Relaxed structures from a DFT study of these cases:
- bulk wurtzite ZnO; stress-free
- bulk CsCl-type CoAl; stress-free
- a shorted capacitor of wurtzite ZnO (0001) between CoAl(110) electrodes; 8 cation planes thick, CsCl-type CoAl strained to fit the film, single domain

They can include metastable forms, forms that only their symmetry keeps from distorting, and reference structures, such as a clean host or a free molecule. Many lattices were held, and may come from another functional. Learned potentials proposed many of the starting structures, and made any amorphous part.

A periodic stack of film and electrode (20 Al, 20 Co, 40 O and 40 Zn atoms), relaxed in r2SCAN+rVV10 with its third lattice vector free:
120
Lattice="0 5.5898 0 -8.0682 2.7949 0 1.75 -0.5719 30.9994" pbc="T T T"
Zn -2.761 5.644 0.015
Zn -0.331 5.67 0.021
Zn -6.155 5.776 0.091
O -1.595 2.786 1.828
O -4.852 2.8 1.925
O -3.184 5.639 1.943
O -0.036 0.041 1.957
O -6.405 5.575 1.966
Zn -3.217 3.748 2.503
Zn 0.008 3.733 2.52
Zn -6.458 3.702 2.601
Zn -4.788 6.549 2.618
Zn -1.609 0.986 2.674
O -3.203 3.732 4.483
O 0.005 3.728 4.488
O -1.601 0.947 4.601
O -6.44 3.726 4.553
O -4.826 6.528 4.563
Zn -4.805 2.814 5.19
Zn -1.603 2.825 5.204
Zn -6.458 5.599 5.18
Zn -3.221 5.576 5.201
Zn 0.021 5.576 5.196
O -4.814 2.798 7.148
O -6.443 5.589 7.14
O -1.596 2.795 7.157
O -3.21 5.58 7.155
O 0.018 5.578 7.151
Zn -1.595 0.924 7.8
Zn -6.438 3.724 7.791
Zn -3.205 3.726 7.822
Zn 0.018 3.722 7.814
Zn -4.825 6.52 7.79
O -6.447 3.714 9.75
O -1.6 0.92 9.76
O -3.213 3.721 9.776
O 0.014 3.72 9.77
O -4.823 6.509 9.75
Zn -4.835 2.783 10.397
Zn -1.598 2.78 10.415
Zn -6.435 5.577 10.399
Zn -3.213 5.587 10.427
Zn 0.012 5.585 10.427
O -4.846 2.786 12.354
O -1.612 2.782 12.371
O -6.446 5.58 12.356
O -3.223 5.587 12.389
O 0.001 5.585 12.388
Zn -1.612 0.931 13.049
Zn -6.444 3.725 13.025
Zn -3.233 3.708 13.005
Zn 0.007 3.707 13.009
Zn -4.848 6.523 13.023
O -1.611 0.95 15.018
O -6.438 3.749 14.983
O -3.236 3.705 14.961
O 0.012 3.709 14.964
O -4.852 6.542 14.98
Zn -3.252 5.568 15.567
Zn 0.03 5.572 15.575
Zn -4.844 2.806 15.676
Zn -1.612 2.844 15.658
Zn -6.448 5.605 15.677
O -3.21 5.534 17.527
O -0.007 5.532 17.534
O -4.894 2.819 17.63
O -1.608 2.854 17.625
O -6.389 5.616 17.631
Zn -1.61 0.945 18
Zn -6.588 3.75 18.325
Zn -4.692 6.543 18.327
Zn -3.298 3.729 18.44
Zn 0.083 3.725 18.447
Co -3.631 2.292 20.65
Al -1.612 3.715 20.611
Co -3.634 5.141 20.648
Al -1.614 0.929 20.678
Co 0.405 2.285 20.656
Al -5.61 3.721 20.687
Co 0.407 5.147 20.654
Al -5.688 6.515 20.686
Al 0.403 0.928 22.636
Al -3.628 3.72 22.604
Al 0.399 3.719 22.609
Al -3.633 6.519 22.617
Co -5.653 2.325 22.691
Co -1.613 2.331 22.666
Co -5.646 5.12 22.692
Co -1.612 5.111 22.66
Al -1.613 0.925 24.64
Co -3.636 2.319 24.614
Co 0.406 2.33 24.64
Al -1.61 3.719 24.64
Co -3.626 5.129 24.603
Co 0.398 5.111 24.633
Al -5.653 3.721 24.668
Al -5.653 6.52 24.672
Al -3.634 3.744 26.525
Al 0.396 0.898 26.598
Co -1.612 2.316 26.623
Al 0.403 3.749 26.644
Co -1.618 5.113 26.646
Al -3.641 6.509 26.612
Co -5.665 2.321 26.702
Co -5.642 5.123 26.67
Co 0.309 2.278 28.43
Co -3.57 2.454 28.381
Co -3.568 5.033 28.518
Al -1.662 0.897 28.644
Al -1.52 3.657 28.736
Al -5.762 3.751 28.718
Co 0.366 5.172 28.672
Al -5.68 6.54 28.885
O 1.622 2.282 29.848
O -4.305 3.728 29.797
O -2.59 5.967 30.187
O -1.566 3.223 30.565
O -5.007 6.98 30.579
Zn -0.04 1.956 30.896
Zn -3.243 2.237 30.96
